At the r²SCAN level, Al2CN in P-3m1, No. 164 shows a formation enthalpy of -0.42 eV/atom.